crystal	space group	method	remark	ΔH_mix from the P6/mmm end members Zr and Hf [meV/atom]
ordered Hf0.5Zr0.5	P-3m1, no. 164	PW91	doubtful: it includes the strain energy of another functional's geometry	-39.77